Simulation summary

1. Ag13CuIn7Ga7O28 (P3): r2SCANh calculated E_gap 1.48 eV
2. Sr3O2F2 (R-3m, no. 166): r2SCAN calculated E_gap 4.70 eV
3. Ag2Ga2AlO6H (P2_1/m, no. 11): r2SCAN calculated E_gap 1.93 eV
4. InCuSi2P4 (I-42m, no. 121): HSE06+D3 calculated E_gap 1.00 eV